Calculated properties

hexagonal HfOsSi (space group P6̄2m, No. 189)
functional: RPBE
remark: not checked against measurements; the phonons aren't converged; the lattice has imaginary phonons at 295 K in one or more functionals
product ρλ of resistivity and mean free path (constant mean free path, along a): 34.6 ×10⁻¹⁶ Ω m²
product ρλ of resistivity and mean free path (constant mean free path, along c): 7.07 ×10⁻¹⁶ Ω m²
product ρλ of resistivity and mean free path (constant mean free path, averaged over directions): 15.1 ×10⁻¹⁶ Ω m²

B2 PdBe, crystal structure from r2SCAN
functional: DFT (r2SCAN)
remark: the lattice has imaginary phonons at 295 K in one or more functionals
product ρλ of resistivity and mean free path (constant mean free path): 7.97 ×10⁻¹⁶ Ω m²

Heusler Cu2ZrAl (space group Fm-3m)
functional: TASK
remark: not checked against measurements
product ρλ of resistivity and mean free path (constant mean free path): 12.3 ×10⁻¹⁶ Ω m²

Pt2Mo-type VNi2 (space group Immm)
functional: DFT (PBEsol)
remark: not checked against measurements
product ρλ of resistivity and mean free path (constant mean free path, along a): 4.23 ×10⁻¹⁶ Ω m²
product ρλ of resistivity and mean free path (constant mean free path, along b): 6.37 ×10⁻¹⁶ Ω m²
product ρλ of resistivity and mean free path (constant mean free path, along c): 18.2 ×10⁻¹⁶ Ω m²
product ρλ of resistivity and mean free path (constant mean free path, averaged over directions): 6.69 ×10⁻¹⁶ Ω m²

L12 Cu₃Au (space group Pm3̄m, No. 221)
functional: RPBE
remark: not checked against measurements
product ρλ of resistivity and mean free path (constant mean free path): 9.33 ×10⁻¹⁶ Ω m²

monoclinic PdBi (space group P2₁/c, No. 14), geometry optimized at the r²SCAN level, axis convention a < c < b
functional: LAK
product ρλ of resistivity and mean free path (constant mean free path, from the conductivity's mean over directions): 14.6 ×10⁻¹⁶ Ω m²

La4B4Cl5 (space group C2/m), r2SCAN structure, axes b < c < a
functional: LAK
product ρλ of resistivity and mean free path (constant mean free path, from the conductivity's mean over directions): 99.4 ×10⁻¹⁶ Ω m²

tetragonal magnesium (Mg) (space group I4/mmm, No. 139)
functional: DFT (PBEsol)
remark: not checked against measurements; the lattice has imaginary phonons at 295 K in one or more functionals
product ρλ of resistivity and mean free path (constant mean free path, along a): 8.23 ×10⁻¹⁶ Ω m²
product ρλ of resistivity and mean free path (constant mean free path, along c): 8.70 ×10⁻¹⁶ Ω m²
product ρλ of resistivity and mean free path (constant mean free path, averaged over directions): 8.38 ×10⁻¹⁶ Ω m²

hexagonal Al₅W (space group P6₃22, No. 182), crystal structure from r2SCAN
functional: hybrid DFT (HSE06)
product ρλ of resistivity and mean free path (constant mean free path, along a): 23.5 ×10⁻¹⁶ Ω m²
product ρλ of resistivity and mean free path (constant mean free path, along c): 30.2 ×10⁻¹⁶ Ω m²
product ρλ of resistivity and mean free path (constant mean free path, from the conductivity's mean over directions): 25.3 ×10⁻¹⁶ Ω m²

Heusler LiNi₂Sn
functional: LAK
remark: not checked against measurements; the lattice has imaginary phonons at 295 K in one or more functionals
product ρλ of resistivity and mean free path (constant mean free path): 7.39 ×10⁻¹⁶ Ω m²

hexagonal LuOs₃B₂ (space group P6/mmm, No. 191), crystal structure from r2SCAN
functional: DFT (PBEsol)
product ρλ of resistivity and mean free path (constant mean free path, along a): 14.5 ×10⁻¹⁶ Ω m²
product ρλ of resistivity and mean free path (constant mean free path, along c): 9.53 ×10⁻¹⁶ Ω m²
product ρλ of resistivity and mean free path (constant mean free path, from the conductivity's mean over directions): 12.4 ×10⁻¹⁶ Ω m²

orthorhombic NiPdTe (space group Pnma, No. 62), r2SCAN-optimized geometry with lattice parameters b < c < a
functional: LAK
product ρλ of resistivity and mean free path (constant mean free path, along a): 22.1 ×10⁻¹⁶ Ω m²
product ρλ of resistivity and mean free path (constant mean free path, along b): 11.9 ×10⁻¹⁶ Ω m²
product ρλ of resistivity and mean free path (constant mean free path, along c): 19.8 ×10⁻¹⁶ Ω m²
product ρλ of resistivity and mean free path (constant mean free path, from the conductivity's mean over directions): 16.7 ×10⁻¹⁶ Ω m²

LuIr2 (space group Fd-3m), r2SCAN structure
functional: hybrid DFT (HSE06)
product ρλ of resistivity and mean free path (constant mean free path): 21.7 ×10⁻¹⁶ Ω m²

orthorhombic cobalt diantimonide (CoSb₂) (space group Pnnm, No. 58), r²SCAN geometry, c < a < b setting
functional: DFT (PBEsol)
product ρλ of resistivity and mean free path (constant mean free path, along a): 44.4 ×10⁻¹⁶ Ω m²
product ρλ of resistivity and mean free path (constant mean free path, along b): 46.5 ×10⁻¹⁶ Ω m²
product ρλ of resistivity and mean free path (constant mean free path, along c): 13.5 ×10⁻¹⁶ Ω m²
product ρλ of resistivity and mean free path (constant mean free path, from the conductivity's mean over directions): 25.4 ×10⁻¹⁶ Ω m²

SrSnP (space group P4/nmm), r2SCAN structure
functional: DFT (r2SCAN)
remark: without dispersion, so weakly bound layers or chains may lie too far apart
product ρλ of resistivity and mean free path (constant mean free path, along a): 19.7 ×10⁻¹⁶ Ω m²
product ρλ of resistivity and mean free path (constant mean free path, along c): 85.2 ×10⁻¹⁶ Ω m²
product ρλ of resistivity and mean free path (constant mean free path, from the conductivity's mean over directions): 26.5 ×10⁻¹⁶ Ω m²

hexagonal CaHgPb (space group P6₃/mmc, No. 194), crystal structure from r2SCAN
functional: DFT (PBEsol)
product ρλ of resistivity and mean free path (constant mean free path, along a): 17.6 ×10⁻¹⁶ Ω m²
product ρλ of resistivity and mean free path (constant mean free path, along c): 22.9 ×10⁻¹⁶ Ω m²
product ρλ of resistivity and mean free path (constant mean free path, from the conductivity's mean over directions): 19.1 ×10⁻¹⁶ Ω m²

hexagonal Zr₆CuBi₂ (space group P6̄2m, No. 189), crystal structure from r2SCAN
functional: DFT (r2SCAN)
product ρλ of resistivity and mean free path (constant mean free path, along a): 48.4 ×10⁻¹⁶ Ω m²
product ρλ of resistivity and mean free path (constant mean free path, along c): 8.85 ×10⁻¹⁶ Ω m²
product ρλ of resistivity and mean free path (constant mean free path, from the conductivity's mean over directions): 19.4 ×10⁻¹⁶ Ω m²

GaNb4S8 (space group F-43m), r2SCAN structure
functional: r2SCAN + SOC
product ρλ of resistivity and mean free path (constant mean free path): 44.4 ×10⁻¹⁶ Ω m²

orthorhombic TiNiSi, r2SCAN cell and atomic positions, with c > a > b
functional: LAK
product ρλ of resistivity and mean free path (constant mean free path, along a): 140 ×10⁻¹⁶ Ω m²
product ρλ of resistivity and mean free path (constant mean free path, along b): 81.4 ×10⁻¹⁶ Ω m²
product ρλ of resistivity and mean free path (constant mean free path, along c): 138 ×10⁻¹⁶ Ω m²
product ρλ of resistivity and mean free path (constant mean free path, from the conductivity's mean over directions): 113 ×10⁻¹⁶ Ω m²

Ca (space group Im-3m)
functional: DFT (PBEsol)
remark: not checked against measurements; the lattice has imaginary phonons at 295 K in one or more functionals
product ρλ of resistivity and mean free path (constant mean free path): 15.4 ×10⁻¹⁶ Ω m²

hexagonal ordered Mg₀.₇₅Hg₀.₂₅ (space group P6₃/mmc, No. 194), crystal structure from r2SCAN
functional: hybrid DFT (HSE06)
product ρλ of resistivity and mean free path (constant mean free path, along a): 18.1 ×10⁻¹⁶ Ω m²
product ρλ of resistivity and mean free path (constant mean free path, along c): 25.3 ×10⁻¹⁶ Ω m²
product ρλ of resistivity and mean free path (constant mean free path, from the conductivity's mean over directions): 20.0 ×10⁻¹⁶ Ω m²

ε-dititanium nitride (space group P4₂/mnm, No. 136), crystal structure from r2SCAN
functional: DFT (r2SCAN)
product ρλ of resistivity and mean free path (constant mean free path, along a): 20.5 ×10⁻¹⁶ Ω m²
product ρλ of resistivity and mean free path (constant mean free path, along c): 7.38 ×10⁻¹⁶ Ω m²
product ρλ of resistivity and mean free path (constant mean free path, from the conductivity's mean over directions): 12.9 ×10⁻¹⁶ Ω m²

orthorhombic SrAu₂In₂ (space group Pnma, No. 62), r2SCAN cell and atomic positions, with c > a > b
functional: r2SCAN + SOC
product ρλ of resistivity and mean free path (constant mean free path, along a): 30.7 ×10⁻¹⁶ Ω m²
product ρλ of resistivity and mean free path (constant mean free path, along b): 14.4 ×10⁻¹⁶ Ω m²
product ρλ of resistivity and mean free path (constant mean free path, along c): 33.7 ×10⁻¹⁶ Ω m²
product ρλ of resistivity and mean free path (constant mean free path, from the conductivity's mean over directions): 22.8 ×10⁻¹⁶ Ω m²

La3GaBr3 (space group Pm-3m), r2SCAN structure
functional: r2SCAN + SOC
remark: without dispersion, so weakly bound layers or chains may lie too far apart
product ρλ of resistivity and mean free path (constant mean free path): 47.3 ×10⁻¹⁶ Ω m²

Rh2P (space group Fm-3m), r2SCAN structure
functional: r2SCAN + SOC
product ρλ of resistivity and mean free path (constant mean free path): 9.64 ×10⁻¹⁶ Ω m²

AuCu3-type YSn3 (space group Pm-3m), r2SCAN structure
functional: r2SCAN + SOC
product ρλ of resistivity and mean free path (constant mean free path): 9.57 ×10⁻¹⁶ Ω m²

orthorhombic Pt₂NiGe (space group Fmmm, No. 69), relaxed using the r2SCAN functional, a the shortest axis and c the longest
functional: hybrid DFT (HSE06)
product ρλ of resistivity and mean free path (constant mean free path, along a): 58.3 ×10⁻¹⁶ Ω m²
product ρλ of resistivity and mean free path (constant mean free path, along b): 44.6 ×10⁻¹⁶ Ω m²
product ρλ of resistivity and mean free path (constant mean free path, along c): 47.1 ×10⁻¹⁶ Ω m²
product ρλ of resistivity and mean free path (constant mean free path, from the conductivity's mean over directions): 49.3 ×10⁻¹⁶ Ω m²

fluorite-type AuIn₂, crystal structure from r2SCAN
functional: DFT (r2SCAN)
product ρλ of resistivity and mean free path (constant mean free path): 11.1 ×10⁻¹⁶ Ω m²

tetragonal CaNi₂Si₂ (space group I4/mmm, No. 139)
functional: RPBE
remark: not checked against measurements
product ρλ of resistivity and mean free path (constant mean free path, along a): 9.10 ×10⁻¹⁶ Ω m²
product ρλ of resistivity and mean free path (constant mean free path, along c): 11.3 ×10⁻¹⁶ Ω m²
product ρλ of resistivity and mean free path (constant mean free path, averaged over directions): 9.73 ×10⁻¹⁶ Ω m²

tetragonal Cu₂As (space group P4/nmm, No. 129)
functional: hybrid DFT (HSE06)
remark: not checked against measurements
product ρλ of resistivity and mean free path (constant mean free path, along a): 9.49 ×10⁻¹⁶ Ω m²
product ρλ of resistivity and mean free path (constant mean free path, along c): 14.2 ×10⁻¹⁶ Ω m²
product ρλ of resistivity and mean free path (constant mean free path, averaged over directions): 10.7 ×10⁻¹⁶ Ω m²

hexagonal Hf₅CuSb₃ (space group P6₃/mcm, No. 193), crystal structure from r2SCAN
functional: r2SCAN + SOC
product ρλ of resistivity and mean free path (constant mean free path, along a): 39.8 ×10⁻¹⁶ Ω m²
product ρλ of resistivity and mean free path (constant mean free path, along c): 13.6 ×10⁻¹⁶ Ω m²
product ρλ of resistivity and mean free path (constant mean free path, from the conductivity's mean over directions): 24.3 ×10⁻¹⁶ Ω m²

tetragonal CaIr₂Ge₂ (space group I4/mmm, No. 139), crystal structure from r2SCAN
functional: hybrid DFT (HSE06)
product ρλ of resistivity and mean free path (constant mean free path, along a): 23.2 ×10⁻¹⁶ Ω m²
product ρλ of resistivity and mean free path (constant mean free path, along c): 14.1 ×10⁻¹⁶ Ω m²
product ρλ of resistivity and mean free path (constant mean free path, from the conductivity's mean over directions): 19.1 ×10⁻¹⁶ Ω m²